According to B3LYP-D4/C-PCM with no outer waters, the aqueous species Sc(C$_6$H$_5$O$_2$)(H$_2$O)$_6$²⁺ (pentagonal bipyramidal, singlet, ligand bound by 1 phenolic O, protonated at phenolic O; ligand, in any protonation state: catecholate) has a scandium–phenolic O bond length of 1.918 Å, a minimum Sc–O(H2O) bond distance of 2.214 Å and a Sc–H2O bond length (max) of 2.273 Å.